The reaction TiI4 → TiI3* + I* at a full inhibitor layer of butanethiol (bound by BuSH → C4H9S* + ½ H2; 5.6 per nm²), less one molecule per cell, on bare TiN(100) (1.78 nm² cell, gas at 10 Pa) was studied in transition-state theory on r²SCAN+rVV10 (remark: not checked against measurements; the inhibitors move aside, over an unknown barrier; the reference layer relaxed to a lower form; with estimated vibrations), where its kB T² d ln k/dT for the reaction from the adsorbed state at 400 °C equals 1.05 eV, its log₁₀ of the Arrhenius prefactor for the surface reaction starting from the adsorbed state, in s⁻¹, at 400 °C equals 12.3, its log10 of the rate constant from the adsorbed state in s⁻¹ at 400 °C equals 4.5, its log10 of the rate constant of the reverse reaction in s⁻¹ at 400 °C equals 8.7 and its log10 of the forward turnover frequency in s⁻¹ at 400 °C, neglecting the reverse reaction equals -5.6.
The reaction MoO2(acac)2 → C10H13MoO6* + H* (by C-H scission; MoO2(acac)2 = bis(acetylacetonato)dioxomolybdenum) at a full inhibitor layer of aniline (bound by aniline → C6H6N* + ½ H2; 2.7 per nm²), less one molecule per cell, on clean (110) facet of W (1.48 nm² slab cell, gas phase at 10 Pa) was studied in transition-state theory on optB88-vdW//r²SCAN+rVV10 (remark: not checked against measurements; with estimated vibrations), where its kB T² d ln k/dT for the reaction from the adsorbed state at 250 °C equals 1.03 eV, its log10 of the rate constant from the adsorbed state in s⁻¹ at 250 °C equals 3.2, its log10 of the rate constant of the reverse reaction in s⁻¹ at 250 °C equals 6.1 and its log10 of the fraction of impinging molecules that react at 250 °C equals 0.0.